Crystal & System & Functional & Remark & Energy of segregation from the middle of the slab (negative if exothermic) [eV per Si] \\
\hline
unsupported 6-cation-layer Hf$_{0.5}$Zr$_{0.5}$O$_{2}$ ($\bar{1}$11) slab cleaved from the monoclinic P21/c phase & Hf and Zr in alternate planes, with 2 H2O taken up on each face, doped with 1 Si for Hf per 44 Å² cell, dopants in the outermost cation layer at the face with the higher vacuum level before doping & r2SCAN+rVV10 & this method missed its lab check; includes a lasting rearrangement of the host & -1.345 \\